DFT results

At the r2SCAN level, CaAl2O4 (P21/c) shows a G-modulus of 49 GPa and a modulus of elasticity in tension of 124 GPa.

According to r2SCAN+rVV10, the (120) surface of Mg3PON3 (Pmn21) has a surface energy of 1.85 J m-2.

According to r2SCAN+rVV10, Sc3B4 (Immm) has a formation energy of -0.72 eV atom⁻¹.

According to r2SCAN, SrRhBi (Pnma) has a calculated density of 8.78 g/cm^3, an energy above the lowest-energy combination of other phases of 72 meV atom⁻¹, an E_coh of 3.78 eV atom⁻¹ and a total DOS at the Fermi energy of 0.59 per eV per atom.

At the r2SCAN (on a learned potential's structures, which DFT didn't relax again where its forces were small, with any size correction from that potential's own relaxations) level, Y2Ge2O7 (P43212) (ion: Cu, by: interstitial, directions: 1) shows an interstitial Cu migration barrier along the lowest-energy path of 1.281 eV.

According to r2SCAN+rVV10, ScSbO4 (Cmmm) has a G-modulus of 100 GPa and a modulus of elasticity in tension of 257 GPa.

According to r2SCAN, Co in an interstitial position (Co_i) in NiCu15 (P-6m2) (remark: with the framework broken) has an E_b of one added Co atom of -3.95 eV.

At the r2SCAN level, Zr3Ir5Be2 (P4/mbm) shows a magnetic moment per atom of 0.00 μB/atom.